Q: What does r2SCAN+rVV10 give for titanium(IV) fluoride (space group P2$_{1}$/c)?
A: The heat of formation is -3.6 eV per atom.
In experiments on TiF4 (Pnma), the formation enthalpy is -1649 kJ/mol (298 K, fluorine bomb calorimetry).

Q: What does r2SCAN+U give for the lithium nickel iron oxide Li$_{3}$Ni$_{2}$Fe$_{3}$O$_{8}$ (space group P4$_{3}$32)?
A: The density is 4.97 g/cm³ and the decomposition energy (negative if stable) is 14 meV/atom.

Task: estimate the r2SCAN result for intermetallic Sc$_{2}$Mn$_{5}$ (space group P1).
Answer: density 5.14 g/cm³, decomposition energy (negative if stable) 17 meV/atom, E$_{coh}$ 3.56 eV per atom and total density of states (TDOS) at E$_{F}$ 0.84 per eV per atom

Q: What does r2SCAN give for the lanthanum platinum niobium oxide LaPtNbO$_{6}$ (space group P2$_{1}$/m)?
A: The mean atomic volume is 14 Å³/atom.

Q: What does r2SCAN give for PdSb2O6 (space group P-31m)?
A: The magnetization M is 0.0 Bohr magnetons per atom.

Task: estimate the r2SCAN+U result for CuHfO3 (space group P63mc).
Answer: compression modulus 184 GPa

Task: estimate the HSE06 result for the copper iron fluoride Cu$_{2}$FeF$_{6}$ (space group P2$_{1}$/c).
Answer: theoretical smallest valence-to-conduction band separation at the same k-point 2.01 eV and density 4.60 g/cm³

Task: estimate the r2SCAN+rVV10 result for PtCu2P2 (space group Cmmm).
Answer: density 7.86 g/cm³, decomposition energy (negative if stable) 423 meV/atom, E$_{coh}$ 4.35 eV per atom and total density of states (TDOS) at E$_{F}$ 0.40 per eV per atom

Q: What does r2SCAN give for the lutetium scandium aluminum oxide LuScAl$_{2}$O$_{6}$ (space group Pmc2$_{1}$)?
A: The r2SCAN-calculated ε$_{inf}$ is 3.98.

Q: What does HSEsol give for cesium sodium indium chloride (space group Fm$\bar{3}$m)?
A: The heat of formation is -1.8 eV per atom.

Q: What does r2SCAN give for NaBa$_{2}$BrO$_{6}$ (space group Fm$\bar{3}$m)?
A: The modulus of elasticity in shear is 55 GPa and the elastic modulus (E) is 137 GPa.

Task: estimate the HSE06 result for KP$_{3}$I$_{4}$ (space group P$\bar{1}$).
Answer: theoretical smallest valence-to-conduction band separation at the same k-point 2.34 eV and theoretical electronic band gap E$_{g}$ with SOC included 2.20 eV